| formula | symmetry | theory | result |
|---|---|---|---|
| orthorhombic CrGdO₃ (001) | - | DFT-r2SCAN | E_surf 1.75 J/m^2 |
| barium zinc oxide (Ba₃ZnO) | #221 | DFT-r2SCAN | formation energy per atom -1.14 eV per atom |